DFT results

compound; space group; system; theory; RPA-corrected tungsten vacancy formation energy [eV]
2H-WSeS; P6₃mc; neutral W vacancy defect (Vac_W); r²SCAN+rVV10 with the RPA's correction; 6.33